Computed values

r2SCAN+rVV10 run on Br1 N1 Th1 (#129) finished: volume = 21.2 Å³/atom
r2SCAN+rVV10 run on Cr2 I1 Te2 (#62) finished: volume = 27.3 Å³/atom
DFT (r2SCAN) run on Mn3 V1 (#225) finished: volume = 14.2 Å³/atom
r2SCAN+U+rVV10 run on Cs1 I4 Mn1 Na1 (#23) finished: volume = 44.6 Å³/atom
DFT (r2SCAN) run on inverse perovskite Sc3AlC finished: volume = 18.2 Å³/atom
r2SCAN+rVV10 run on Br6 In1 Na2 Sc1 (#12) finished: volume = 32.6 Å³/atom
DFT-PBE run on Ga5 Mg2 (#139) finished: volume = 19.4 Å³/atom
DFT (r2SCAN) run on B2 C4 Sr1 (#38) finished: volume = 12.3 Å³/atom